Computed values

* orthorhombic Sc3GeTe2 (space group No. 70): r2SCAN, for the best-conducting or the mean polarisation lowest plasmon energy (best-conducting or mean polarization) 0.87 eV
* Heusler Co2MnGa (space group Fm-3m): r2SCAN, for the best-conducting or the mean polarisation (remark: above a zero of ε1 at 0.93 eV that is too damped to count) lowest plasmon energy (best-conducting or mean polarization) 16.10 eV
* cubic ordered Hf0.25Ti0.75C (space group No. 221): r2SCAN, for the best-conducting or the mean polarisation (remark: above a zero of ε1 at 0.89 eV that is too damped to count) lowest plasmon energy (best-conducting or mean polarization) 11.37 eV
* orthorhombic ThGe2 (space group No. 63): r2SCAN, for the best-conducting or the mean polarisation (remark: above a zero of ε1 at 2.50 eV that is too damped to count) lowest plasmon energy (best-conducting or mean polarization) 15.33 eV